Calculated properties

When C35H24N2O14Rh2 (P-1) is calculated with r2SCAN+rVV10, the electrons per atom (filled shells, C 2p) is 2.5, the band centre from the valence band top (filled shells, C 2p) is -5.93 eV, the electrons per atom (filled shells, O 2p) is 4.5 and the band centre from the valence band top (filled shells, O 2p) is -6.05 eV.